DFT results

Compound	System	Functional	Minimum Ru–I distance between central atom and ligand [Å]	Maximum centre-to-ligand Ru–I distance [Å]	Smallest iodine–ruthenium–iodine angle [°]	Largest ∠I–Ru–I [°]
gaseous RuI3	name: ruthenium triiodide	ωB97X-D3(BJ)	2.457	2.497	105	150